## ZrTi2Pt9 (P4/mmm), Cr substituting for Ti, 1 in 4
r2SCAN results
substitution energy: 2.02 eV

## ordered AuBr0.5I0.5 (Cmme), cobalt dopant on a gold site (CoAu) (6-fold site), 1-in-16 replacement
rVV10 results
net spin moment of the cell: 2 μB
largest spin moment on one atom: 1.886 μB

## MgHfPtPd (F-43m), (110)-oriented surface, film thickness 4.6 Å
r2SCAN results
surface energy: 1.45 J/m²

## LaNi2SbN (Cmcm)
PBEsol results
elastic Debye temperature: 338.9 K

## SrAuIn (Pnma), (100)-oriented surface, film thickness 7.7 Å
PBEsol results
work function: 3.66 eV

## Sr4Rh2Au2CN (I4/mmm)
HSE06 results
density of states within about 0.4 eV of the Fermi level: 0.259 states/eV per atom
shear modulus (Hill average): 34.82 GPa
Young's modulus (Hill average): 89.22 GPa
highest zone-centre vibration of the computed cell: 858.0 cm⁻¹
energy of mixing from Sr2RhAuN and Sr2RhAuC in the P4/mmm structure: -38.41 meV/atom
Poisson's ratio (Hill average): 0.281

## Cd3ZnTe4 (Pmc21), (010) surface, 15.6 Å film
PBEsol results
surface energy: 0.26 J/m²

## PdAu (C2/m), neutral hydrogen interstitial (H_i), 36-atom simulation cell
vdW-DF3-opt1 results
remark: doubtful: the average over energy may be far from the value at the Fermi level itself, and can even change the other way
density of states within about 0.4 eV of the Fermi level: 0.856 states/eV per atom

## ZrTaIr2 (P4/mmm), neutral iridium on the zirconium site (IrZr), 32-atom simulation cell
r2SCAN results
mean outward shift of the defect site's first shell of neighbours: -0.109 Å
largest shift of a host atom: 0.240 Å

## Cs2BeO2 (C2/m), (010)-oriented surface, film thickness 11.7 Å
SG4 results
electron affinity: 0.90 eV

## NaLa2RuO6 (P21/c), rhenium dopant on a ruthenium site (ReRu), 1-in-4 replacement
MS0 results
remark: not the ground state
net spin moment of the cell: 7.001 μB
largest spin moment on one atom: 1.997 μB

## KNa2CrO4 (I-42m), (100) surface, 14.4 Å film
HISS results
remark: doubtful: it includes the strain energy of another functional's geometry
surface energy: 0.46 J/m²